Computed values

TiMo4RuAs4 [P4/m, #83] by r²SCAN => D_calc 8.76 g cm⁻³, cohesive energy 4.75 eV/atom, total DOS at the Fermi energy 0.68 per eV per atom
AsHF6 [P-1, #2] by r²SCAN+D4 => D_calc 3.30 g cm⁻³
RbTlO2 [R-3m, #166] by r²SCAN+rVV10 => D_calc 8.08 g cm⁻³, E_hull (compound itself excluded from the hull) -84 meV/atom, cohesive energy 3.41 eV/atom
Be4TiN4 [P63mc, #186] by PBE => D_calc 3.31 g cm⁻³, cohesive energy 5.69 eV/atom
Zr3Ni4Sb4 [I-42m] by r²SCAN => D_calc 7.47 g cm⁻³, cohesive energy 4.90 eV/atom
CaY2Ir [Pnma, #62] by r²SCAN => D_calc 6.18 g cm⁻³, E_hull (compound itself excluded from the hull) 89 meV/atom, cohesive energy 4.85 eV/atom, total DOS at the Fermi energy 0.85 per eV per atom
LaCu2Pd4O8 [I4/mmm, #139] by r²SCAN => D_calc 6.19 g cm⁻³, E_hull (compound itself excluded from the hull) 71 meV/atom, cohesive energy 4.52 eV/atom, total DOS at the Fermi energy 0.56 per eV per atom
Li4Cu2Te3 [I4/mmm, #139] by PBE => D_calc 4.61 g cm⁻³, E_hull (compound itself excluded from the hull) 69 meV/atom, cohesive energy 2.95 eV/atom
Bi3Te3BrCl2 [P31m, #157] by r²SCAN+rVV10 => D_calc 6.33 g cm⁻³, E_hull (compound itself excluded from the hull) 2 meV/atom, cohesive energy 2.80 eV/atom
Y2BrCl5 [Cm] by r²SCAN+rVV10 => D_calc 2.94 g cm⁻³, cohesive energy 4.68 eV/atom
MgZrF6 [Fm-3m, #225] by r²SCAN => D_calc 3.00 g cm⁻³, E_hull (compound itself excluded from the hull) -3 meV/atom, cohesive energy 5.55 eV/atom
Na3Mn2O5 [P1, #1] by r²SCAN+U => D_calc 4.11 g cm⁻³, E_hull (compound itself excluded from the hull) 43 meV/atom
Pr5Th3S6 [R-3m, #166], spin polarisation off by r²SCAN+rVV10 => D_calc 7.10 g cm⁻³, total DOS at the Fermi energy 1.036 per eV per atom
Ba2ThO4 [I4/mmm, #139] by r²SCAN => D_calc 6.69 g cm⁻³, E_hull (compound itself excluded from the hull) 80 meV/atom, cohesive energy 6.37 eV/atom
BiHfTaS6 [R3, #146] by r²SCAN+rVV10 => D_calc 6.07 g cm⁻³, E_hull (compound itself excluded from the hull) 28 meV/atom, cohesive energy 5.12 eV/atom
Fe3CoIr2Si2 [P-4m2, #115] by r²SCAN => D_calc 11.26 g cm⁻³, E_hull (compound itself excluded from the hull) 32 meV/atom, cohesive energy 5.69 eV/atom, total DOS at the Fermi energy 0.22 per eV per atom